the gas-phase dissociative ionization e⁻ + SbH2(SiMe3) → SbH2⁺ + SiMe3 + 2 e⁻ was studied in r2SCAN-D4//ωB97X-D3(BJ) (remark: not checked against measurements), where its thermochemical threshold energy at 0 K equals 11.32 eV.

ion-pair production in the gas phase (e + CH$_{2}$NH$_{2}$ → NH$_{2}$CH⁺ + H⁻ + e) (parent molecule: aminomethyl radical) was studied in CCSD(T)//ωB97X-D3(BJ) (remark: not checked against measurements), where its thermochemical threshold energy at 0 K equals 10.56 eV.

Within ωB97M-V//ωB97X-D3(BJ), the gas-phase dissociative ionization e⁻ + SiMe2Et → SiMeEt⁺ + CH3 + 2 e⁻ (remark: not checked against measurements) is found to have a thermochemical threshold energy at 0 K of 10.20 eV.

the gas-phase dissociative ionization e⁻ + AuMe(PMe3) → AuMe⁺ + PMe3 + 2 e⁻ was studied in B2GP-PLYP-D3(BJ)//ωB97X-D3(BJ) (remark: not checked against measurements), where its thermochemical threshold energy at 0 K equals 11.57 eV.

the gas-phase dissociative electron attachment e⁻ + nPrCOOH → nPr⁻ + HOCO (parent molecule: butyric acid) was studied in PBE0-D3(BJ)//ωB97X-D3(BJ) (remark: not checked against measurements), where its thermochemical threshold energy at 0 K equals 4.09 eV.

Within PBE0-D3(BJ)//ωB97X-D3(BJ), the gas-phase ion-pair formation e⁻ + W(NMe2) → W⁺ + NMe2⁻ + e⁻ (remark: not checked against measurements) is found to have a thermochemical threshold energy at 0 K of 10.55 eV.

Within CCSD(T)//ωB97X-D3(BJ), the gas-phase dissociative electron attachment e⁻ + SiH3(nPr) → SiH3 + nPr⁻ (remark: not checked against measurements) is found to have a thermochemical threshold energy at 0 K of 3.62 eV.

gas-phase dissociative attachment (e + TiCl(NH$_{2}$)$_{3}$ → NH$_{2}$⁻ + TiCl(NH$_{2}$)$_{2}$) was studied in PBE0-D3(BJ)//ωB97X-D3(BJ) (remark: not checked against measurements), where its thermochemical threshold energy at 0 K equals 2.91 eV.

Within ωB97M-V//ωB97X-D3(BJ), dissociative electron attachment to gas-phase CrO$_{2}$Br yielding Br⁻ and CrO$_{2}$ (remark: not checked against measurements) is found to have a thermochemical threshold energy at 0 K of -0.47 eV.

the gas-phase dissociative electron attachment e⁻ + acnac → CH3NCCHC(O)CH3 + CH3⁻ (parent molecule: the neutral radical of the 4-methylamino-3-penten-2-onato ligand) was studied in PBE0-D3(BJ)//ωB97X-D3(BJ) (remark: not checked against measurements), where its thermochemical threshold energy at 0 K equals 1.76 eV.

the gas-phase dissociative ionization e⁻ + HfCpH3 → HfH3 + Cp⁺ + 2 e⁻ was studied in PBE0-D3(BJ)//ωB97X-D3(BJ) (remark: not checked against measurements), where its thermochemical threshold energy at 0 K equals 13.12 eV.

Within r2SCAN-D4//ωB97X-D3(BJ), gas-phase dissociative attachment (e + ZrF(OH)$_{3}$ → OH⁻ + ZrF(OH)$_{2}$) (remark: not checked against measurements) is found to have a thermochemical threshold energy at 0 K of 3.69 eV.

dissociative electron ionisation of an isolated AlCl(NiPr$_{2}$) molecule into AlCl⁺, neutral NiPr$_{2}$ and 2 outgoing electrons was studied in r2SCAN-D4//ωB97X-D3(BJ) (remark: not checked against measurements), where its thermochemical threshold energy at 0 K equals 10.92 eV.

Within PBE0-D3(BJ)//ωB97X-D3(BJ), ion-pair production in the gas phase (e + GeCl$_{3}$(OAc) → GeCl$_{2}$(OAc)⁺ + Cl⁻ + e) (remark: not checked against measurements) is found to have a thermochemical threshold energy at 0 K of 7.37 eV.

Within r2SCAN-D4//ωB97X-D3(BJ), the gas-phase dissociative electron attachment e⁻ + GeMe2(NH2)2 → GeMe(NH2)2⁻ + CH3 (remark: not checked against measurements) is found to have a thermochemical threshold energy at 0 K of 1.77 eV.

the gas-phase dissociative electron attachment e⁻ + AlH(OiPr) → AlH + OiPr⁻ was studied in B2GP-PLYP-D3(BJ)//ωB97X-D3(BJ) (remark: not checked against measurements), where its thermochemical threshold energy at 0 K equals 1.81 eV.